compound; space group; system; method; lattice thermal conductivity enhancement on isotopic purification at 300 K (r2SCAN) [%]
MgTi₂O₃; R3̄m; temperature: 300; r2SCAN; 21